{"compound": "AgCrSe2", "space_group": "R3m", "system": "Rb substituting for Ag, 1 in 7", "method": "r2SCAN meta-GGA", "substitution energy [eV]": -1.17}
{"compound": "tetragonal trihafnium tetranitride (Hf3N4)", "space_group": "I4_1/amd", "system": "Bi_Hf center (4-fold site), 1 in 12", "method": "DFT (PBE)", "remark": "doubtful: it includes the strain energy of another functional's geometry", "substitution energy [eV]": 6.01}
{"compound": "trigonal SnGe4Si", "space_group": "P3m1", "system": "N_Ge center (site 7 of 8), 1 in 24", "method": "DFT (PBE)", "remark": "doubtful", "substitution energy [eV]": 2.38}
{"compound": "rhombohedral RuIr", "space_group": "R-3m", "system": "In_Ir center, 1 in 16", "method": "DFT (PBE)", "substitution energy [eV]": 1.08}
{"compound": "orthorhombic ordered AlP0.25As0.75", "space_group": "Amm2", "system": "Sn_Al center (next to 2 As and 2 P), 1 in 32", "method": "r2SCAN meta-GGA", "remark": "doubtful", "substitution energy [eV]": 2.14}
{"compound": "trigonal WSeTe", "space_group": "P3m1", "system": "Sc_W center (site 1 of 4), 1 in 12", "method": "PBE+D3(BJ)", "substitution energy [eV]": -1.27}
{"compound": "Y2ScInN4", "space_group": "I-4m2", "system": "Sn substituting for In, 1 in 4", "method": "PET-MAD-S 1.6 (machine-learned potential)", "substitution energy [eV]": 0.35}
{"compound": "orthorhombic ordered Ga0.75Al0.25As", "space_group": "I222", "system": "Zn_Al center, under +0.5% of biaxial strain in the (100) plane, 1 in 4", "method": "PET-OMAD-S (machine-learned potential)", "substitution energy [eV]": 0.75}